Task: estimate the GGA-PBEsol result for trigonal vanadium tungsten carbide VWC (space group P31m, trigonal) (constrained to the TiWC lattice).
Answer: density of states within about 0.2 eV of the Fermi level 0.578 states/eV per atom

Task: estimate the HSEsol result for tetragonal WIr2Cu intermetallic (space group I4/mmm, tetragonal).
Answer: density of states within about 0.2 eV of the Fermi level 0.326 states/eV per atom and mean Fermi velocity 7.586 10⁵ m/s

Task: estimate the MS2 result for tetragonal cobalt titanium silicide Co2TiSi2 (space group I4/mmm, tetragonal).
Answer: density of states within about 0.2 eV of the Fermi level 0.475 states/eV per atom

Task: estimate the GGA-PBEsol result for cubic HfNi3 intermetallic (space group Pm-3m, cubic).
Answer: density of states within about 0.2 eV of the Fermi level 0.547 states/eV per atom, mean Fermi velocity 1.430 10⁵ m/s, shear modulus (Hill average) 86.78 GPa, Young's modulus (Hill average) 227.6 GPa, elastic constant C11 292.6 GPa and elastic constant C12 155.1 GPa

Q: What does TPSS give for MoIr3 (space group P63/mmc) (+1.5% biaxial strain in the (0001) plane, other dimensions held)?
A: The density of states within about 0.2 eV of the Fermi level is 0.632 states/eV per atom.

Task: estimate the HSE result for hexagonal strontium iridium arsenide SrIrAs (space group P6_3/mmc, hexagonal).
Answer: density of states within about 0.2 eV of the Fermi level 0.646 states/eV per atom, shear modulus (Hill average) 37.81 GPa, Young's modulus (Hill average) 99.57 GPa, elastic constant C11 203.0 GPa, elastic constant C12 122.3 GPa and elastic constant C13 38.22 GPa

Q: What does HSE give for CaRh2Ge2 (space group I4/mmm)?
A: The density of states within about 0.2 eV of the Fermi level is 0.222 states/eV per atom.

Q: What does WC give for hexagonal Sr2Zn2GeSn (space group P-6m2, hexagonal) (constrained to the Ba2Zn2GeSn lattice) (remark: doubtful)?
A: The density of states within about 0.2 eV of the Fermi level is 0.233 states/eV per atom.

Q: What does HISS give for trigonal PdAgNiSn2 intermetallic (space group P3m1, trigonal)?
A: The density of states within about 0.2 eV of the Fermi level is 0.229 states/eV per atom.

Q: What does r²SCAN give for C54 TiGe2 (space group Fddd, orthorhombic)?
A: The density of states within about 0.2 eV of the Fermi level is 0.331 states/eV per atom, the Drude plasma energy (mean over directions) is 5.004 eV and the resistivity times mean free path, ρλ (mean over directions) is 14.46 10⁻¹⁶ Ω m².

Task: estimate the GGA-PBEsol result for tetragonal TaZnBi intermetallic (space group I4/mmm, tetragonal).
Answer: density of states within about 0.2 eV of the Fermi level 0.331 states/eV per atom, shear modulus (Hill average) 35.77 GPa, Young's modulus (Hill average) 94.57 GPa, elastic constant C11 131.7 GPa, elastic constant C12 103.2 GPa and elastic constant C13 61.44 GPa

Task: estimate the r²SCAN result for tetragonal Ca3MgCu2 intermetallic (space group P4/mmm, tetragonal) (biaxial ε_∥ = -1%, (100) plane).
Answer: density of states within about 0.2 eV of the Fermi level 0.785 states/eV per atom

Task: estimate the AM05 result for monoclinic TiTa4Mo intermetallic (space group C2/m, monoclinic) (-1.5% [100] uniaxial strain).
Answer: density of states within about 0.2 eV of the Fermi level 1.320 states/eV per atom

Task: estimate the optB86b-vdW result for orthorhombic InLa2 intermetallic (space group Cmcm, orthorhombic).
Answer: density of states within about 0.2 eV of the Fermi level 1.040 states/eV per atom

Task: estimate the r²SCAN result for hexagonal HfZrZn intermetallic (space group P6_3/mmc, hexagonal).
Answer: density of states within about 0.2 eV of the Fermi level 1.210 states/eV per atom, Drude plasma energy (mean over directions) 3.793 eV, Drude plasma energy (in the basal plane) 3.483 eV, Drude plasma energy (along c) 4.347 eV, resistivity times mean free path, ρλ (mean over directions) 11.15 10⁻¹⁶ Ω m² and resistivity times mean free path, ρλ (in the basal plane) 12.95 10⁻¹⁶ Ω m²

Q: What does AM05 give for orthorhombic MgLa2 intermetallic (space group Cmcm, orthorhombic) (biaxial ε_∥ = -1%, (001) plane)?
A: The density of states within about 0.2 eV of the Fermi level is 1.140 states/eV per atom.